First-principles data

BaPtPuS<sub>3</sub> [Cmcm] was studied in r2SCAN, where its hole mass (along a) equals 1.1 m_e, its hole mass (along b) equals 3.2 m_e and its hole mass (along c) equals 5.3 m_e. Within r2SCAN+rVV10, C<sub>10</sub>H<sub>4</sub>F<sub>2</sub> [P2<sub>1</sub>/c] is found to have a hole mass (at 2° from a) of 3.7 m_e, a hole mass (at 2° from the normal to the ab plane) of 16 m_e and a hole mass (along b) of 25 m_e. Within r2SCAN+rVV10, MgHgSe<sub>2</sub> [P3m1] is found to have a hole mass (in the ab plane) of 0.65 m_e and a hole mass (along c) of 3.5 m_e. Within r2SCAN+rVV10, CuS3I [P1] is found to have a hole mass (at 18° from the normal to the bc plane) of 0.63 m_e, a hole mass (at 15° from [1−11]) of 2.6 m_e and a hole mass (at 11° from [011]) of 3.4 m_e. Within r2SCAN+rVV10, RbMnAs [P4/nmm] is found to have a hole mass (in the ab plane) of 0.55 m_e. Within r2SCAN, CsSi(P<sub>2</sub>O<sub>7</sub>)F [P2<sub>1</sub>] is found to have a hole mass (at 2° from a) of 2.9 m_e and a hole mass (along b) of 28 m_e. C<sub>2</sub>H<sub>5</sub>N<sub>3</sub>OS [P2<sub>1</sub>/c] was studied in r2SCAN+rVV10, where its hole mass (at 4° from a) equals 5.5 m_e, its hole mass (along b) equals 12 m_e and its hole mass (at 4° from the normal to the ab plane) equals 21 m_e. CdFe<sub>2</sub>I<sub>6</sub>Cl<sub>2</sub> [P-3] was studied in r2SCAN+U+rVV10, where its hole mass (in the ab plane) equals 2.1 m_e and its hole mass (along c) equals 18 m_e.